Computed values

rev-vdW-DF2 run on α-cristobalite SiO2(101) slab bearing 4.9 single silanols (≡Si-OH) per square nanometer of surface, band of the antisymmetric Mo-Cl stretch of Cl bonded to Mo (the higher in wavenumber of 2 such; one mode per cell) at the reacting site before the step O-MoCl4* + AlMe3 → O-MoMeCl3* + AlMe2Cl (earlier: MoCl5 binds at O-H and loses Cl as HCl), cell area 1.6 nm² finished: ⟨d⟩ of the stretching bonds = 2.254 angstrom